Calculations on a surface Hf atom (bonded to 6 O, and to N of the adsorbate; 0.9 Å below the adsorbate-free surface's top heavy atom) beside the adsorbed product of the step SiH2(NEt2)2 → SiH2(NEt2)* + NEt2* on bare monoclinic HfO2(-111) (coverage 0.76 per nm²) with HSE06 ΔSCF on r2SCAN+rVV10 geometries (remark: its lab check passed, but had no case like this; its calibration, in a metal, may not carry over; the product may have lower forms; less sure for a transition metal in a compound) yield a Hf 4f7/2 binding energy (referenced to the vacuum level of the adsorbate-free surface, calibrated to one measured line) of 21.89 eV.